Calculated properties

Formula  Symmetry  System  Theory  Remark  Result
Fe$_{2}$Pd$_{6}$V  Fmmm  -3% uniaxial deformation along [001], cell otherwise fixed  r2SCAN  doubtful  mean density of states in a window of roughly ±0.2 eV centred on E$_{F}$ 0.658 states/eV per atom; spin polarisation of the electronic states near the Fermi level -51.41 %; highest spin moment of any atom 3.317 μ_B; strain energy per atom 9.330 meV/atom; uniaxial normal stress (compression negative) -7.089 GPa
Al$_{5}$FeNi$_{4}$  P4/mmm  -  PBEsol  -  mean density of states in a window of roughly ±0.2 eV centred on E$_{F}$ 0.500 states/eV per atom
RhTa$_{5}$  Cmmm  under uniaxial strain of +3% in the [100] direction  HSE06  -  mean density of states in a window of roughly ±0.2 eV centred on E$_{F}$ 0.562 states/eV per atom; strain energy per atom 7.495 meV/atom; uniaxial normal stress (compression negative) 4.362 GPa
Nb2PtPd3  Pmm2  -0.75% biaxial strain in the (100) plane  PBEsol  -  mean density of states in a window of roughly ±0.2 eV centred on E$_{F}$ 0.615 states/eV per atom; strain energy per atom 2.225 meV/atom; average in-plane stress (tensile positive) -3.082 GPa
MoPd$_{2}$  Immm  -  HSE06  -  mean density of states in a window of roughly ±0.2 eV centred on E$_{F}$ 0.506 states/eV per atom; average Fermi velocity 6.011 10⁵ m/s
AgBiCoIn  Pmn2$_{1}$  under uniaxial strain of -0.75% in the [100] direction  LDA  -  mean density of states in a window of roughly ±0.2 eV centred on E$_{F}$ 0.565 states/eV per atom; strain energy per atom 0.210 meV/atom; uniaxial normal stress (compression negative) -0.384 GPa
Fe$_{3}$IrPt$_{2}$Rh$_{2}$  Fmmm  using the IrRh$_{2}$Fe$_{3}$Co$_{2}$ cell parameters  LDA  -  mean density of states in a window of roughly ±0.2 eV centred on E$_{F}$ 1.239 states/eV per atom; spin polarisation of the electronic states near the Fermi level 3.74 %; highest spin moment of any atom 2.457 μ_B
Al$_{5}$CuRu$_{4}$  P4/mmm  under uniaxial strain of +1.5% in the [100] direction  TASK  -  mean density of states in a window of roughly ±0.2 eV centred on E$_{F}$ 0.540 states/eV per atom
CrCu$_{6}$Pd$_{2}$  C2/m  -  vdW-DF-C09  -  mean density of states in a window of roughly ±0.2 eV centred on E$_{F}$ 0.481 states/eV per atom; spin polarisation of the electronic states near the Fermi level 26.82 %; highest spin moment of any atom 3.079 μ_B
Pd3Cu2  R-3m  -  r2SCAN  -  mean density of states in a window of roughly ±0.2 eV centred on E$_{F}$ 0.834 states/eV per atom
MoS$_{2}$Se$_{4}$Sn$_{2}$  P3m1  under an applied pressure of 4.5 GPa  LDA  -  mean density of states in a window of roughly ±0.2 eV centred on E$_{F}$ 0.196 states/eV per atom
Au$_{3}$V$_{2}$  I4/mmm  using the Nb$_{2}$Au$_{3}$ cell parameters  r2SCAN-L  -  mean density of states in a window of roughly ±0.2 eV centred on E$_{F}$ 1.161 states/eV per atom
PuRh$_{3}$  Pm-3m  (111)-plane biaxial strain: +3.6%, cell clamped out of plane  r2SCAN+SOC  -  mean density of states in a window of roughly ±0.2 eV centred on E$_{F}$ 2.842 states/eV per atom; average Fermi velocity 1.137 10⁵ m/s; strain energy per atom 55.01 meV/atom; average in-plane stress (tensile positive) 13.92 GPa
Al$_{2}$CrFe$_{5}$  I4/mmm  under uniaxial strain of -2.4% in the [001] direction  r2SCAN  doubtful: it relaxed to a cell whose proportions differ from the given one's by over 8%  mean density of states in a window of roughly ±0.2 eV centred on E$_{F}$ 0.536 states/eV per atom; spin polarisation of the electronic states near the Fermi level 6.64 %; highest spin moment of any atom 2.728 μ_B; orbital magnetic moment of the most magnetic element 0.049 μ_B; strain energy per atom 2.280 meV/atom; uniaxial normal stress (compression negative) -3.595 GPa
TaWS3Se  R3m  -  vdW-DF2  -  mean density of states in a window of roughly ±0.2 eV centred on E$_{F}$ 0.448 states/eV per atom
Ag$_{4}$Ca$_{3}$In$_{2}$  C2/m  under uniaxial strain of -2.4% in the [100] direction  r2SCAN  -  mean density of states in a window of roughly ±0.2 eV centred on E$_{F}$ 0.502 states/eV per atom; strain energy per atom 1.848 meV/atom; uniaxial normal stress (compression negative) -1.034 GPa